Formula, Symmetry, System, Functional, Remark, Net moment [μB/atom]
Sn2Co4CuMn, "P4/mmm, #123", "+1.5% (001) biaxial strain, out-of-plane dimension fixed", DFT-PBEsol, -, 0.7
Cr2BaAs2O8, "P1, #1", -, DFT-r2SCAN, -, 0.6
CoNiSn, F-43m, -, MS-PBEl, not the ground state, 0.7
Pt4Fe2MoCu, "P4/mmm, #123", under biaxial strain of -0.75% in the (001) plane, DFT-PBEsol, -, 0.8
SnRh2Np2, "P4/mbm, #127", "[001] axis strained by +3%, remaining dimensions unchanged", rVV10, -, 1.4
NaMoTl2F6, Fm-3m, -, DFT-HSE06, -, 0.3
CoRu2Si, "F-43m, #216", -, DFT-r2SCAN, -, 1.1
VHf4SSe9, "P3m1, #156", at the lattice parameters of Hf4ZrSSe9, r2SCAN+D3(BJ)-ATM, -, 0.1
MnCa2SbO6, "C2/m, #12", -, AK13, not the ground state, 0.4
MgV2O4, I41/amd, at 10 GPa, DFT-PBEsol, -, 0.0
MnCoAl, I4mm, -, WC, -, 1.0
Co3Ru7Mo2, "Pm, #6", -, DFT-HSE06, "doubtful: the cells may be in different spin or electronic states, so their differences needn't come from the stated change", 0.4
PtFeO3, "R-3, #148", -, DFT-PBEsol, not the ground state, 0.0
NiFe3, "P2/m, #10", "[100] axis strained by +2%, remaining dimensions unchanged", LDA (VWN), -, 2.0
GaFe6Ta, "P4/mmm, #123", +3% [001] uniaxial strain, DFT-r2SCAN, -, 1.5
CrSi2 (chromium disilicide), "P4/mmm, #123", -, HSEsol, not the ground state, 0.6